{"formula": "aqueous cleavage of the Si-O bond of SiF3-OAs(OH)2 (a cluster model of arsenic-doped oxide) by F⁻", "case": "3 additional explicit H₂O, etchant at 1 mol L⁻¹, associative reaction path", "xc": "ωB97M-V/C-PCM//B3LYP-D4", "remark": "this method missed its lab check; the change with temperature is unreliable", "log₁₀(k_TST/s⁻¹) per bond (80 °C, [etchant] = 1 M)": 5.7}
{"formula": "gas-phase reaction Bi(SiH3)3 → Bi(SiH3)2 + SiH3", "xc": "ωB97M-V//PBE0-D3(BJ) in PySCF", "remark": "not checked against measurements", "bond dissociation enthalpy at 298 K [kJ mol⁻¹]": 222.5}
{"formula": "Li atom dissolved interstitially in amorphous W2N", "case": "largest-void insertion with ionic relaxation, mean of the per-site values", "xc": "PBEsol on r2SCAN geometries", "remark": "the same calculation in r2SCAN missed its lab check; a learned potential made the glass; the glass settled further at some sites; some hops don't start from their lowest state; a lower path may be missing; single hops understate the barrier to diffusion", "migration barrier of the lowest-energy single hop, relative to its starting site [eV]": 1.39, "solution energy at the saddle point of the lowest-barrier hop, relative to bulk Li [eV]": 0.44}
{"formula": "perovskite modification of GdScO3", "case": "orthorhombic Pnma, fully relaxed, pseudocubic setting with a ≤ b ≤ c", "xc": "PBEsol", "remark": "not checked against measurements", "mean metal–anion–metal bridging angle between octahedra [degrees]": 141.0, "max(abs(α − 90°), abs(β − 90°), abs(γ − 90°)) [degrees]": 2.9}
{"formula": "gas-phase dissociative ionization e⁻ + ZnH(NEtMe) → Zn(NEtMe) + H⁺ + 2 e⁻", "xc": "ωB97M-V//ωB97X-D3(BJ)", "remark": "not checked against measurements", "0 K thermochemical threshold energy [eV]": 16.99}
{"formula": "SiI(ads) on Cu(111)", "xc": "optB88-vdW//rev-vdW-DF2", "remark": "the same calculation in rev-vdW-DF2 missed its lab check", "formation energy E_f with respect to gaseous SiH4, HI and H2 [eV]": -1.05}
{"formula": "aqueous conversion of [TaO(OH)3(H2O)2] (distorted octahedral, singlet) to [Ta(OH)5(H2O)] (octahedral, singlet)", "case": "balancing H2O in the liquid state", "xc": "PBE0-D3(BJ)/SMD//B3LYP-D4 with no outer waters", "remark": "not checked against measurements", "ΔG° at 25 °C [kJ mol⁻¹]": -4.6}
{"formula": "aqueous cleavage of the Ti-N bond of Ti(OOH)(OH)2-NHTi(OH)3 (a cluster model of titanium nitride in peroxide) by H3PO4", "case": "microsolvated by 3 extra waters, 1 mol/L etchant, metal binds the entering ligand first", "xc": "ωB97M-V/SMD//B3LYP-D4", "remark": "this method missed its lab check; the metal has fewer neighbors than in many solids, so may react far more easily than its film; the metal may hold too few waters; ωB97M-V's barriers on metals are below measured ones; forms with a further bridge, which can be much lower, were left out", "electronic part (gas phase) of the Gibbs activation barrier at 25 °C [kJ mol⁻¹]": 99.3, "continuum solvation correction ΔΔG_solv to the free-energy barrier at 25 °C [kJ mol⁻¹]": -69.5, "ZPE correction to the activation free energy at 25 °C [kJ mol⁻¹]": 6.1, "thermal enthalpy component of the free energy barrier at 25 °C [kJ mol⁻¹]": -1.9, "-TΔS term in the Gibbs free energy barrier at 25 °C [kJ mol⁻¹]": 3.9}
{"formula": "reaction Ru(acac)2(CO)2* → Ru(acac)2(CO)* + CO* on Ru(0001) precovered with 1.3 acac per nm²", "case": "1.59 nm² cell, acac: acetylacetonate", "xc": "rev-vdW-DF2", "remark": "this method missed its lab check on clean surfaces' barriers", "barrier height from the adsorbed reactant to the transition state [eV]": 0.46, "E_TS(covered) − E_TS(clean), both relative to the gas phase [eV]": 0.33}
{"formula": "a-Ga-Zn-O (cation ratio Ga:Zn = 5:1)", "case": "Ga atom (neighbours O at 1.89, 1.89 and 1.91 Å; H at 1.84 Å; nearest metal Ga at 2.63 Å; 1.7 Å from the defect) at an O vacancy holding one H (charge 0; as H on metal; the missing O was bonded to 3 Ga; nearest metals Ga at 1.7 Å, Ga at 1.9 Å, Ga at 2.1 Å, Ga at 3.4 Å and Ga at 3.5 Å)", "xc": "HSE06 on r2SCAN geometries", "remark": "a learned potential made the glass; it may ionize in a larger cell; this form is never the stable one in HSE06", "local s spin magnetization inside the PAW sphere [electrons]": 0.046, "α minus β p-electron population in the atom's PAW sphere [electrons]": 0.044, "l = 2 spin population in the atom's PAW augmentation sphere [electrons]": 0.011}
{"formula": "single indium solute atom on a substitutional site 2.1 Å below the (110) surface of molybdenum", "xc": "RPBE on rescaled rev-vdW-DF2 geometries", "remark": "the same calculation in rev-vdW-DF2 missed its lab check on pure metals", "ΔE_sub (In from InH3(g) − 3/2 H2(g), Mo to Mo(s)) [eV]": -0.40, "energy of segregation from the corresponding site 4.4 Å deep to this site (negative if favorable) [eV]": 0.21}
{"formula": "gas-phase reaction La(NEtMe)3 → La(NHMe)(NEtMe)2 + C2H4", "xc": "ωB97M(2)//PBE0-D3(BJ)", "remark": "not checked against measurements", "heat of reaction at 298 K (ΔH, negative if exothermic) [kJ mol⁻¹]": 85.0}
{"formula": "β-Si3N4", "case": "O–Ge complex (O_N–Ge_Si), charge -1, Cs symmetry, atom: the defect's O, with 2 Si as neighbours", "xc": "HSE06 at r2SCAN's lattice", "largest wavenumber from the one-atom partial Hessian (rest of the lattice frozen) [1/cm]": 899}
{"formula": "gaseous Ta(NEt)I3⁻", "case": "doublet, anion of: (ethylimido)triiodotantalum", "xc": "ωB97X-D3(BJ)", "lowest Hirshfeld spin population on a single I atom": 0.03, "maximum Hirshfeld atomic spin population for I": 0.10}
{"formula": "Hf", "sg": "P63/mmc", "case": "Co migration by the interstitial mechanism", "xc": "RPBE on r2SCAN geometries", "remark": "the same calculation in r2SCAN missed its lab check; a lower path may be missing", "energy of the highest transition state relative to the substitutional impurity [eV]": 0.63}
{"formula": "hexagonal La2O3", "sg": "P-3m1", "case": "Na in an interstitial position (Na_i), lowest-energy state along the hop path", "xc": "r²SCAN", "remark": "not checked against measurements", "lowest principal value of the defect elastic dipole, q = +1, Fermi energy at the valence-band maximum (expansion positive) [eV]": 3.5, "middle principal elastic dipole moment at charge +1, Fermi level at VBM (sign convention: positive expands the crystal) [eV]": 3.5, "largest eigenvalue of the defect force-dipole tensor at charge +1, with the Fermi level at the valence band edge (positive when the defect expands the lattice) [eV]": 5.6}
{"formula": "single Hf-for-Ni substitution (site depth 4.4 Å) in Ni-terminated δ-Ni2Si(100)", "case": "indices refer to a cell with b < a < c", "xc": "RPBE on rescaled rev-vdW-DF2 geometries", "remark": "the same calculation in rev-vdW-DF2 missed its lab check on pure metals; the clean slab may be magnetic", "Hf-for-Ni substitutional energy E_subst (reference states: pure solid Hf, pure ferromagnetic solid Ni) [eV]": 0.45}
{"formula": "pseudomorphic Pt/Pd(110)", "case": "2 atomic layers thick", "xc": "r2SCAN+rVV10", "remark": "the slab's magnetism may be an artefact", "work function [eV]": 5.43, "minimum first-layer–substrate Pd distance [Å]": 2.82, "net Bader charge per atom of the first layer [e]": -0.05, "magnitude of the Hirshfeld spin moment per top-layer atom [μ_B]": 0.43, "d-band center of the top layer relative to the Fermi level [eV]": -2.35}
{"formula": "the gas-phase protolysis SiH2I2 + HCOOH → SiHI2OCHO + H2", "xc": "ωB97X-D3(BJ)", "first reactant's reacting Si–H bond length [Å]": 1.48, "Si–H Mayer bond order in the first reactant (reacting bond)": 0.94, "Hirshfeld charge q_Si in reactant 1 [e]": 0.24, "second reactant's reacting H–O bond length [Å]": 0.97, "Mayer bond index for the H-O bond that reacts in the second reactant": 0.95}
{"formula": "gas-phase EI fragmentation Si(CF3)F2 + e⁻ → [Si(CF3)F]⁺ + F + 2e⁻", "xc": "PBE0-D3(BJ)//ωB97X-D3(BJ)", "remark": "not checked against measurements", "0 K thermochemical threshold energy [eV]": 14.57}
{"formula": "monoclinic HfO2", "sg": "P21/c", "case": "Ir on Hf's site, net spin 0 μB at charge -5 and 1 μB at charge -6, in a metastable form at charge -5", "xc": "r²SCAN", "remark": "the same atoms are lower as another defect; an unsure charge correction; one charge would lose its carrier to a band; such energies were too low in their lab check", "E_opt (vertical), electron photoionization to the conduction band from charge -6 [eV]": 1.16}
{"formula": "α-cristobalite SiO2(101) slab bearing 4.9 single silanols (≡Si-OH) per square nanometer of surface", "case": "band of the antisymmetric N-C stretch of CH3 bonded to N (mixed with the rock of CH3 bonded to N; skeletal bend at Si bonded to two C, N and O; one mode per cell) at the reacting site after the step O-H* + SiMe2(NMe2)2 → O-SiMe2(NMe2)* + HNMe2, cell area 1.6 nm²", "xc": "rev-vdW-DF2", "remark": "such values missed their lab check in r2SCAN+rVV10; the product may have lower forms", "harmonic wavenumber [1/cm]": 1123}
{"formula": "gas-phase dissociative ionization e⁻ + BMeCl → BCl + CH3⁺ + 2 e⁻", "xc": "PBE0-D3(BJ)//ωB97X-D3(BJ)", "remark": "not checked against measurements", "0 K thermochemical threshold energy [eV]": 13.03}
{"formula": "IrSi", "sg": "Pnma", "case": "random substitution of silicon by iridium, 6.0 defects per 100 lattice sites, i.e. 12% of the Si sublattice", "xc": "r2SCAN on PBEsol geometries", "remark": "a cell changed shape, which a film might not allow", "approximate relative contribution of silicon to the PDOS at E_F [%]": 8, "approximate relative contribution of iridium to the PDOS at E_F [%]": 92}
{"formula": "reaction in which aqueous H2O2 retains its O–O bond while splitting the Hf–N bond of a Hf(OH)3-NH2 cluster mimicking an oxidized hafnium nitride surface", "case": "microsolvated by 3 extra waters, 1 mol/L etchant, metal binds the entering ligand first", "xc": "ωB97M-V/C-PCM//B3LYP-D4", "remark": "this method missed its lab check; includes the metal's uptake of water; the metal may hold too few waters", "Gibbs free energy of the third intermediate (bond intact, new non-water ligand on the metal) relative to the separated reactants at 25 °C [kJ mol⁻¹]": -171.7, "TS4 Gibbs energy ΔG referenced to the separate reactants at 25 °C (Hf–N bond rupture) [kJ mol⁻¹]": -118.7, "ΔG_PC relative to isolated reactants (T = 25 °C) [kJ mol⁻¹]": -158.2}
{"formula": "amorphous In-Ga-Zn-O (In:Ga:Zn = 3:1:2)", "case": "O atom (bonded to 1 In, 1 Ga and 1 Zn; 2.02 Å from the defect) at an O vacancy (charge +2; the missing O was bonded to 1 In, 1 Ga and 2 Zn; nearest metals Zn at 2.0 Å, Zn at 2.3 Å, In at 2.6 Å, Ga at 2.6 Å and In at 3.3 Å)", "xc": "HSE06 on r2SCAN geometries", "remark": "such values missed their lab check; a learned potential made the glass", "electric quadrupole coupling constant C_Q of the O-17 nucleus [MHz]": 5.46}
{"formula": "the gas-phase dissociation Ta(SH)2⁻ → Ta(SH)⁻ + SH", "xc": "ωB97M-V//ωB97X-D3(BJ)", "remark": "not checked against measurements; a ground state's spin is unsure", "ΔE_diss(0 K) [eV]": 4.34}
{"formula": "reaction TaCp(CO)4(g) + 3 Al(CH3)3(g) → Al3Ta(s) + CpH(g) + 5/2 C2H4(g) + 4 CO(g) + 4 CH4(g)", "xc": "ωB97M(2) with measured sublimation enthalpies and rev-vdW-DF2's formation energy of the solid", "remark": "the same calculation in ωB97M-V missed its lab check", "reaction enthalpy at 298 K [eV]": 2.04}
{"formula": "gaseous TiCl3(OMe)⁺", "case": "doublet, cation of: trichloro(methoxo)titanium", "xc": "ωB97X-D3(BJ)", "widest Cl–Ti–O angle [degrees]": 115}
{"formula": "Ga-doped ZnO (P63mc, 2.78% of Zn sites substituted, 1.2×10²¹ cm⁻³)", "case": "periodic neutral impurities, r2SCAN lattice of the undoped host, spin-orbit coupling neglected", "xc": "LAK on r2SCAN geometries", "remark": "not checked against measurements", "shift of the valence band maximum on doping, referenced to the host atomic cores [eV]": -0.029, "band-unfolding weight of the VBM state [%]": 92, "percentage contribution of gallium to the valence band maximum (VBM) [%]": 0.1, "shift of the conduction band minimum on doping, referenced to the host atomic cores [eV]": -0.085, "spectral weight retained by the conduction band edge [%]": 99, "Ga character at the bottom of the conduction band [%]": 2.5}
{"formula": "gaseous Mo(CO)(PF3)", "case": "name: carbonyl(trifluorophosphine)molybdenum", "xc": "ωB97M-V//ωB97X-D3(BJ)", "remark": "the singlet is spin-contaminated, so the true gap may differ much; a ground state's spin is unsure", "singlet energy relative to the triplet (without ZPE) [eV]": 0.09}
{"formula": "ScCu4In", "sg": "F-43m", "case": "r2SCAN structure", "xc": "HSE06", "G/A (ballistic) across (001) [×10¹⁵ S/m²]": 0.0484, "G/A (ballistic) across (110) [×10¹⁵ S/m²]": 0.0508, "G/A (ballistic) across (111) [×10¹⁵ S/m²]": 0.0512}